First-principles data

Calculations on Hf1 Nb2 O8 V1 in P2/m with DFT-PBEsol yield an average bond length from Nb to its 6 closest atoms of 2.019 Å.